DFT results

Compound; System; Method; Remark; Result
adlayer of atomic Si on Si-terminated C49-TiSi2(021) (axes a < c < b); simulation cell of 1.36 nm² in the surface plane; rev-vdW-DF2; not checked against measurements; "mean formation energy per adsorbate (0.7 per nm², against SiH4(g) and H2(g)) -0.23 eV; mean formation energy per adsorbate (3.7 per nm², against SiH4(g) and H2(g)) -0.49 eV; mean formation energy per adsorbate (13.3 per nm², against SiH4(g) and H2(g)) -0.22 eV; mean formation energy per adsorbate (15.5 per nm², against SiH4(g) and H2(g)) -0.16 eV"
an adlayer of Cp on Rh(211); 1.78 nm² cell; optB88-vdW//rev-vdW-DF2; not checked against measurements; "mean formation energy per adsorbate (0.6 per nm², against CH4(g) and H2(g)) 3.58 eV; mean formation energy per adsorbate (1.1 per nm², against CH4(g) and H2(g)) 3.60 eV; mean formation energy per adsorbate (1.7 per nm², against CH4(g) and H2(g)) 3.67 eV; mean formation energy per adsorbate (2.2 per nm², against CH4(g) and H2(g)) 3.71 eV; mean formation energy per adsorbate (2.8 per nm², against CH4(g) and H2(g)) 4.00 eV; mean formation energy per adsorbate (3.4 per nm², against CH4(g) and H2(g)) 4.15 eV"
NH/MoSi₂(110) adlayer (tetragonal, Mo/Si-terminated substrate); simulation cell of 1.25 nm² in the surface plane; optB88-vdW//rev-vdW-DF2; not checked against measurements; "mean formation energy per adsorbate (0.8 per nm², against NH3(g) and H2(g)) -0.93 eV; mean formation energy per adsorbate (2.4 per nm², against NH3(g) and H2(g)) -0.82 eV; mean formation energy per adsorbate (5.6 per nm², against NH3(g) and H2(g)) -0.50 eV; mean formation energy per adsorbate (8.0 per nm², against NH3(g) and H2(g)) -0.36 eV"
SiH-covered Mo(111); simulation cell of 1.2 nm² in the surface plane; r²SCAN+rVV10//rev-vdW-DF2; -; "mean formation energy per adsorbate (0.8 per nm², against SiH4(g) and H2(g)) -2.24 eV; mean formation energy per adsorbate (5.8 per nm², against SiH4(g) and H2(g)) -2.53 eV; mean formation energy per adsorbate (9.2 per nm², against SiH4(g) and H2(g)) -2.01 eV; mean formation energy per adsorbate (10.0 per nm², against SiH4(g) and H2(g)) -1.95 eV; mean formation energy per adsorbate (10.8 per nm², against SiH4(g) and H2(g)) -1.82 eV; mean formation energy per adsorbate (11.6 per nm², against SiH4(g) and H2(g)) -1.68 eV"
an adlayer of NH2 on Ru(0001); 1.02 nm² cell; r²SCAN+rVV10//rev-vdW-DF2; -; "mean formation energy per adsorbate (13.8 per nm², against NH3(g) and H2(g)) -0.12 eV; mean formation energy per adsorbate (15.7 per nm², against NH3(g) and H2(g)) 0.25 eV"
an adlayer of N(CH3)2 on Al/Rh-terminated RhAl(110); 1.01 nm² cell; r²SCAN+rVV10//rev-vdW-DF2; "not checked against measurements; at best metastable in rev-vdW-DF2; a forced packing, past saturation; may be far too high, as forms that rebuild the surface were set aside"; mean formation energy per adsorbate (7.9 per nm², against CH4(g), NH3(g) and H2(g)) 3.32 eV
SiF-covered Ir(211); simulation cell of 1.09 nm² in the surface plane; rev-vdW-DF2; at best metastable in rev-vdW-DF2; mean formation energy per adsorbate (11.9 per nm², against HF(g), SiH4(g) and H2(g)) -2.80 eV
CN adlayer on the Al-terminated RuAl(100) surface; simulation cell of 1.07 nm² in the surface plane; RPBE//rev-vdW-DF2; "not checked against measurements; at best metastable in rev-vdW-DF2; may be far too high, as forms that rebuild the surface were set aside"; mean formation energy per adsorbate (14.9 per nm², against CH4(g), NH3(g) and H2(g)) 3.82 eV
an adlayer of HfCp on Hf/N-terminated HfN(100); 1.03 nm² cell; optB88-vdW//rev-vdW-DF2; "not checked against measurements; lies above a mixture of thinner and denser layers in rev-vdW-DF2"; "mean formation energy per adsorbate (1.9 per nm², against Hf(s), CH4(g) and H2(g)) 4.49 eV; mean formation energy per adsorbate (2.9 per nm², against Hf(s), CH4(g) and H2(g)) 4.17 eV"
adlayer of atomic C on Si-terminated PtSi(011) (axes b < a < c); simulation cell of 1.58 nm² in the surface plane; r²SCAN+rVV10//rev-vdW-DF2; "not checked against measurements; the surface itself rearranges"; mean formation energy per adsorbate (10.1 per nm², against CH4(g) and H2(g)) 3.51 eV
adlayer of Cp on W(110); simulation cell of 1.14 nm² in the surface plane; r²SCAN+rVV10//rev-vdW-DF2; "not checked against measurements; lies above a mixture of thinner and denser layers in rev-vdW-DF2"; mean formation energy per adsorbate (2.6 per nm², against CH4(g) and H2(g)) 4.00 eV
adlayer of NiCp on Ni/Si-terminated NiSi(111); simulation cell of 1.16 nm² in the surface plane; r²SCAN+rVV10//rev-vdW-DF2; "not checked against measurements; a forced packing, past saturation"; mean formation energy per adsorbate (5.2 per nm², against Ni(s), CH4(g) and H2(g)) 6.10 eV
NH adlayer on the Al-terminated Al₃Ti(110) surface; simulation cell of 1.4 nm² in the surface plane; optB88-vdW//rev-vdW-DF2; "not checked against measurements; the surface itself rearranges; at best metastable in rev-vdW-DF2; may be far too high, as forms that rebuild the surface were set aside"; mean formation energy per adsorbate (15.0 per nm², against NH3(g) and H2(g)) -0.87 eV
atomic O adlayer on Al/Co-terminated CoAl(110); simulation cell of 0.91 nm² in the surface plane; r²SCAN+rVV10//rev-vdW-DF2; "not checked against measurements; the surface itself rearranges; the energy of spin polarization is rev-vdW-DF2's; the program warned about an electronic state; the slab's lower magnetic state isn't used"; mean formation energy per adsorbate (13.2 per nm², against O2(g)) -3.44 eV
atomic P adlayer on Co(0001); simulation cell of 0.85 nm² in the surface plane; r²SCAN+rVV10//rev-vdW-DF2; "not checked against measurements; its magnetic state may differ from rev-vdW-DF2's"; "mean formation energy per adsorbate (4.7 per nm², against PH3(g) and H2(g)) -1.19 eV; mean formation energy per adsorbate (7.1 per nm², against PH3(g) and H2(g)) -1.23 eV; mean formation energy per adsorbate (9.4 per nm², against PH3(g) and H2(g)) -1.16 eV; mean formation energy per adsorbate (10.6 per nm², against PH3(g) and H2(g)) -1.11 eV; mean formation energy per adsorbate (11.8 per nm², against PH3(g) and H2(g)) -1.08 eV; mean formation energy per adsorbate (14.1 per nm², against PH3(g) and H2(g)) -0.93 eV"
an adlayer of SiCl on Ni-terminated δ-Ni2Si(100) (axes b < a < c); 1.05 nm² cell; RPBE//rev-vdW-DF2; not checked against measurements; "mean formation energy per adsorbate (1.0 per nm², against SiH4(g), HCl(g) and H2(g)) -1.43 eV; mean formation energy per adsorbate (5.7 per nm², against SiH4(g), HCl(g) and H2(g)) -1.29 eV; mean formation energy per adsorbate (7.6 per nm², against SiH4(g), HCl(g) and H2(g)) -1.28 eV; mean formation energy per adsorbate (8.6 per nm², against SiH4(g), HCl(g) and H2(g)) -1.09 eV; mean formation energy per adsorbate (9.6 per nm², against SiH4(g), HCl(g) and H2(g)) -0.93 eV; mean formation energy per adsorbate (10.5 per nm², against SiH4(g), HCl(g) and H2(g)) -0.72 eV"